According to PBEsol, monoclinic Ba₂PbSnO₆ [C2/m] (remark: doubtful) has a direction-averaged optical dielectric constant of 6.523 and a directionally averaged long-wavelength refractive index of 2.554. According to PBEsol, Sn2PbTe3 [P6322] has a DOS near EF (about ±0.4 eV) of 0.198 states/eV per atom and an ω_max(Γ) of the simulation cell of 123.9 cm-1. According to PBEsol+DMFT, CrB-type VB [Cmcm] (+2.4% isotropic strain within the (100) plane) has a largest local d moment surviving at long times in the paramagnet of 0.098 Bohr magnetons, a max. instantaneous d moment of 1.769 Bohr magnetons and a quasiparticle mass enhancement of 1.185. According to HSE06, monoclinic ordered TiGe₀.₅Si₁.₅ [C2] (remark: doubtful: it includes the strain energy of another functional's geometry) has a heat of formation of -0.52 eV/atom.